Within r²SCAN + spin-orbit coupling, Ta2Co2AlSb (space group I-42d) is found to have a valence spin splitting of 8 meV, a valence spin splitting coefficient α of 0.18 eV Å, a conduction spin splitting of 0.00 meV and a conduction spin splitting coefficient α of 0.06 eV Å.
Within DFT (r2SCAN), La2Pd4SnP3 (space group P-4m2) is found to have a states at Fermi level with spin-orbit coupling of 0.40 per eV per atom.
RhPd3Pt2 (space group P4/mmm) was studied in DFT (r2SCAN), where its states at the Fermi level equals 1.40 per eV per atom.
Within hybrid DFT (HSE06), BiMnSnO6 (space group Pc) is found to have a calculated least direct gap of 1.52 eV.
Sc6Zn5Ga (space group Cmmm) was studied in DFT (r2SCAN), where its mean Bader charge (Sc) equals 1.44 e, its mean Bader charge (Zn) equals -1.39 e and its mean Bader charge (Ga) equals -1.69 e.
Y2PtAgAl4 (space group Amm2) was studied in DFT (r2SCAN), where its shear modulus equals 63.6 GPa, its Young's modulus equals 158 GPa, its Poisson ratio equals 0.24, its density equals 6.38 g/cm³, its hydrostatic bulk modulus equals 99.0 GPa and its universal anisotropy index equals 0.48.
Sc8HfZr2 (space group C2/m) was studied in DFT (r2SCAN), where its electrons per atom (filled shells, Sc 3d) equals 1.8, its band centre from the Fermi level (filled shells, Sc 3d) equals -0.93 eV, its electrons per atom (filled shells, Hf 5d) equals 3.2, its band centre from the Fermi level (filled shells, Hf 5d) equals -1.12 eV, its electrons per atom (filled shells, Zr 4d) equals 3.3 and its band centre from the Fermi level (filled shells, Zr 4d) equals -1.05 eV.
Within r²SCAN+rVV10, C4H8Br2O2Zn (space group P21/c) is found to have a hole mass (along b) of 7.4 m_e, a hole mass (at 12° from a) of 18 m_e and a hole mass (at 12° from the normal to the ab plane) of 33 m_e.
Within DFT (r2SCAN), B2 YMg is found to have a unscreened plasma energy of free electrons of 4.11 eV, a lowest plasmon of 4.44 eV, a width of clear window above plasmon of 0.00 eV, a plasmonic quality −ε1/ε2 at 633 nm of 0.12, a sunlight absorbed by an opaque piece of 45 % and a daylight through a 10 nm film of 29 %.
Within DFT (r2SCAN), Mg2Pd2Pt3 (space group C2/m) is found to have a quadrupole coupling size (Pd) of 64.3 MHz and a highest NQR line (Pd) of 19.2 MHz.
PdAuSn4 (space group P4/mmm) was studied in DFT (r2SCAN), where its colour CIELAB (L*) equals 87, its colour CIELAB (a*) equals 2, its colour CIELAB (b*) equals 9 and its colour CIELAB (C*) equals 9.
Within DFT (r2SCAN), SmOCl (space group P4/nmm) (remark: 4f levels left out) is found to have a gap slope with pressure of -50.0 meV/GPa, a calculated gap slope with log volume of 4.17 eV, a calculated least direct gap slope with log volume of 4.17 eV and a hydrostatic bulk modulus of 83.5 GPa.
Li2Ge4O9 (space group Pca21) was studied in hybrid DFT (HSE06), where its calculated band gap equals 4.89 eV.
SrHf2S4 (space group Cmcm) was studied in DFT (r2SCAN), where its wavelength (dip in reflectance) equals 470 nm and its reflectance (dip in reflectance) equals 21 %.
Within DFT (r2SCAN), CaRh3O4 (space group Pm-3n) is found to have a field gradient Vzz (Ca) of 0.00 ×10²¹ V/m², a field gradient Vzz (O) of -8.88 ×10²¹ V/m², a field gradient's asymmetry (O) of 0.00, a quadrupole coupling size (O) of 5.50 MHz and a highest NQR line (O) of 1.65 MHz.
Within DFT (r2SCAN), Ba5In2As (space group I4/mcm) is found to have a log moment slope with log volume of 1.35 and a hydrostatic bulk modulus of 21.4 GPa.